- CoNiSi$_{2}$Ge$_{2}$ in No. 166, (2,2) superlattice: DFT (PBEsol) computed band gap 0.00 eV
- SnGeSeS in No. 6, (4,4) superlattice: revPBE (remark: doubtful) average electron effective mass 0.24 m₀